Simulation summary

Compound  Space group  System  Method  Result
In2BiAs  I-42d, tetragonal  (110) face  DFT-r2SCAN  γ_surf 0.41 J m-2
SrAlH5  Pbcm, orthorhombic  -  DFT-r2SCAN  elastic shear modulus 26 GPa; Young's modulus 65 GPa